Calculated properties

Calculations on C30H24CuN6O10S2 (P-1) with r2SCAN+rVV10 shifted to the HSE06 gap yield a refractive index at 589 nm in a direction 24° from the a axis of 1.76, a real part of the refractive index at 589 nm with the electric field 47° off the b axis of 1.79 and a refractive index at 589 nm at 33° to the c axis of 2.15.